Computed values

According to r²SCAN, La2AuIn2 in No. 12 has a states at Fermi level with spin-orbit coupling of 0.72 per eV per atom.
According to HSE, Ba3Pb2MgO6 in No. 164 has a computed least direct gap of 3.26 eV, a computed band gap with spin-orbit coupling of 2.87 eV and a computed least direct gap with spin-orbit coupling of 3.11 eV.